Computed values

Zr₂P (zirconium phosphide) (#62) was studied in r2SCAN, where its interband contribution to ε2 at 3 eV equals 13 and its interband contribution to ε2 at 5 eV equals 10.
Within r2SCAN, CoIr₇ intermetallic (#225) is found to have an interband contribution to ε2 at 0.5 eV of 138, an interband contribution to ε2 at 0.75 eV of 82, an interband contribution to ε2 at 1 eV of 56, an interband contribution to ε2 at 1.25 eV of 44, an interband contribution to ε2 at 1.5 eV of 41 and an interband contribution to ε2 at 2 eV of 34.
Within r2SCAN+rVV10, BiCuSe₃ (bismuth copper selenide) (#12) is found to have an interband contribution to ε2 at 0.5 eV of 8.0, an interband contribution to ε2 at 0.75 eV of 5.4, an interband contribution to ε2 at 1 eV of 7.9, an interband contribution to ε2 at 1.25 eV of 10, an interband contribution to ε2 at 1.5 eV of 12 and an interband contribution to ε2 at 2 eV of 12.
In₅S₇ (indium sulfide) (#12) was studied in r2SCAN, where its interband contribution to ε2 at 0.5 eV equals 1.3, its interband contribution to ε2 at 0.75 eV equals 2.1, its interband contribution to ε2 at 1 eV equals 2.8, its interband contribution to ε2 at 1.25 eV equals 3.1, its interband contribution to ε2 at 1.5 eV equals 1.0 and its interband contribution to ε2 at 2 eV equals 2.7.